Calculated properties

MnNi2S3 [P63/mmc, no. 194], gap: own, wavelength: 193, period: 100, width: 30, height: 150 by Meep, on r2SCAN → ER of the wire-grid polarizer (WGP) at 193 nm 30.8 dB, transmittance of the wire-grid polariser at a wavelength of 193 nm 27 %
rhenium triboride [P63/mmc, no. 194] by Meep, on r2SCAN → ER of the wire-grid polarizer (WGP) at 193 nm 27.9 dB, transmittance of the wire-grid polariser at a wavelength of 193 nm 28 %